{"formula": "CaBiSbF₈", "sg": "Cm", "xc": "DFT (LDA)", "volume [Å³/atom]": 13.8}